Within Tersoff (force field), GeSi4 (space group R-3m) (-1.5% biaxial (0001) strain at constant perpendicular cell length) is found to have a strain energy of 6.940 meV/atom and a mean in-plane stress σ∥ (positive = tensile) of -3.721 GPa.
Within MACE-MPA-0 (machine-learned potential), Sr2TiNbO6 (space group P4/mmm) (uniaxial strain ε = +0.8% along [100]) is found to have a strain energy of 0.717 meV/atom and a uniaxial stress σ (positive in tension) of 2.184 GPa.
Within PET-OMat-S (machine-learned potential), petedunnite (CaZnSi2O6) (space group C2/c) (+2.25% shear strain between [100] and [010]) is found to have a strain energy of 0.793 meV/atom and a shear stress τ of 0.957 GPa.
Within PET-OMAD-S (machine-learned potential), ScZnInO4 (space group R3m) (+1.5% shear strain between [0001] and [1-100]) is found to have a strain energy of 0.458 meV/atom and a shear stress τ of 0.771 GPa.